First-principles data

With rigid-ion Morse (force field), we obtain for cassiterite (SnO$_2$) (under biaxial strain of -1.5% in the (001) plane) an energy relative to the unstrained cell of 7.003 meV/atom and a mean in-plane stress, positive in tension of -6.400 GPa.
Calculations on GeSiC$_2$ [P-4m2] (+1% [001] uniaxial strain) with PET-MAD-S 1.6 (machine-learned potential) yield an energy relative to the unstrained cell of 1.025 meV/atom and a uniaxial stress, positive in tension of 2.918 GPa.
With LDA, we obtain for AlGaSb$_2$ [P-4m2] (under biaxial strain of +2.25% in the (001) plane) an energy relative to the unstrained cell of 7.669 meV/atom and a mean in-plane stress, positive in tension of 1.888 GPa.
With AM05, we obtain for cubic BAs [F-43m] (under biaxial strain of -1.2% in the (110) plane) an energy relative to the unstrained cell of 4.537 meV/atom and a mean in-plane stress, positive in tension of -4.465 GPa.
Calculations on B$_2$AsSb [P-4m2] (biaxially strained by +3.6% in the (001) plane, cell otherwise fixed) with PET-MAD-S 1.6 (machine-learned potential) yield an energy relative to the unstrained cell of 33.45 meV/atom and a mean in-plane stress, positive in tension of 8.732 GPa.
Calculations on hcp Zn [P6$_3$/mmc] (biaxially strained by +4.5% in the (11-20) plane, cell otherwise fixed) with PET-MAD-S 1.6 (machine-learned potential) (remark: doubtful: it relaxed to a cell whose proportions differ from the given one's by over 8%) yield an energy relative to the unstrained cell of 27.95 meV/atom and a mean in-plane stress, positive in tension of 5.911 GPa.
With rSCAN, we obtain for AuCs [Pm-3m] (biaxially strained by +1% in the (001) plane, cell otherwise fixed) an energy relative to the unstrained cell of 0.659 meV/atom and a mean in-plane stress, positive in tension of 0.300 GPa.
With PET-OMAD-S (machine-learned potential), we obtain for GaN (under biaxial strain of +0.75% in the (0001) plane) an energy relative to the unstrained cell of 1.654 meV/atom and a mean in-plane stress, positive in tension of 3.043 GPa.
Calculations on NiHfGe [F-43m] (under biaxial strain of -1.2% in the (001) plane) with PET-OMat-S (machine-learned potential) yield an energy relative to the unstrained cell of 4.365 meV/atom and a mean in-plane stress, positive in tension of -3.549 GPa.
Calculations on Nowotny–Juza ZnLiAs (under biaxial strain of -2% in the (001) plane) with PBEsol yield an energy relative to the unstrained cell of 5.560 meV/atom and a mean in-plane stress, positive in tension of -2.622 GPa.
With MACE-MPA-0 (machine-learned potential), we obtain for NaNCO [R3m] (under biaxial strain of -1.2% in the (0001) plane) an energy relative to the unstrained cell of 0.554 meV/atom and a mean in-plane stress, positive in tension of -0.504 GPa.
Calculations on AlN (+2% [11-20] uniaxial strain) with PET-OMAD-S (machine-learned potential) yield an energy relative to the unstrained cell of 3.893 meV/atom and a uniaxial stress, positive in tension of 5.813 GPa.